First-principles data

With optB86b-vdW on r²SCAN geometries, we obtain for vanadium diffusion via vacancies in Nb-Al compound NbAl3 [I4/mmm, No. 139] (substituting for Al, as a complex with a vacant Al site) a magnetic moment of V (at the transition state) of 0 μB.

Calculations on an O atom (bonded to 2 In and 1 Ga; 3.02 Å from the defect) at an O vacancy holding one H (charge +1; as H on metal; the missing O was bonded to 3 Ga; nearest metals Ga at 1.7 Å, Ga at 2.1 Å, Ga at 2.2 Å, Ga at 3.4 Å and Ga at 3.6 Å) in amorphous In-Ga-O with In:Ga = 1:5 with r²SCAN (remark: such values missed their lab check; a learned potential made the glass; the structure isn't a minimum in HSE06; the sign means little, as η is near 1) yield a quadrupole coupling C_Q of ¹⁷O of 4.69 MHz and a field-gradient asymmetry η of 0.94.

With rev-vdW-DF2//r²SCAN+rVV10, we obtain for the reaction PH2* → PH* + H* (decomposition of an adsorbed fragment; the group's H moves to a surface Si atom that is two bonds from its site) at the two atoms of one dimer (Si-PH2 and Si-H) on otherwise clean Si(001) 2×1 surface with one C atom in the nearest equivalent outermost-layer site not bonded to the site (in-plane supercell area 2.36 nm²) (remark: r2SCAN+rVV10 missed its lab check on barriers; a bare dimer is flat rather than buckled in some state) an activation barrier of 1.01 eV.

Calculations on an O atom (bonded to 1 Ga and 2 Zn; 2.96 Å from the defect) at an O vacancy with one H 3.4 Å away (charge -1; as H on metal; the missing O was bonded to 1 Ga and 2 Zn; the metals nearest to the vacant site are Zn at 1.6 Å, Zn at 1.7 Å, Zn at 2.1 Å, Zn at 2.2 Å and Zn at 3.3 Å) in amorphous In-Ga-Zn-O (In:Ga:Zn = 1:1:4) with LAK on r²SCAN geometries (remark: such values missed their lab check; a learned potential made the glass; it may ionize in a larger cell; metals trap two of the electrons, and in HSE06 such forms are almost never as stable as charge +1; includes a lasting rearrangement of the glass) yield a quadrupole coupling C_Q of ¹⁷O of 4.17 MHz.